compound; case; functional; median MFP of heat-carrying phonons [nm]; median group velocity of heat-carrying phonons [km/s]; median lifetime of the phonons responsible for heat conduction [ps]
congolite (Fe3B7O13Cl); calculated at 300 K; r²SCAN+U; 110; 4.4; 21